First-principles data

Q: What does r²SCAN+rVV10 give for a T-phase (P42/nmc) Hf0.5Zr0.5O2 (001) film with 6 layers of metal ions and vacuum on both sides (indexed on a 3.6 × 3.6 × 5.2 Å cell, Hf and Zr in alternate planes, at +1.5% biaxial strain, bare, held to its symmetry) (remark: not checked against measurements; keeps its phase only while its symmetry is held)?
A: The eff. coordination no., cation layer 1 from the surface, avg. of both faces is 4.7, the eff. coordination no., cation layer 2 from the surface, avg. of both faces is 5.7 and the eff. coordination no., cation layer 3 from the surface, avg. of both faces is 6.2.

Q: What does r²SCAN+rVV10 give for a vacuum-separated ZrO2 (011) slab containing 3 cation layers and constructed from the monoclinic structure (space group P21/c) (zero adsorbate coverage) (remark: not checked against measurements)?
A: The cation layer 1 effective coordination number (layers numbered from the higher-vacuum-level side) is 5.1, the cation layer 2 effective coordination number (layers numbered from the higher-vacuum-level side) is 5.8 and the cation layer 3 effective coordination number (layers numbered from the higher-vacuum-level side) is 4.6.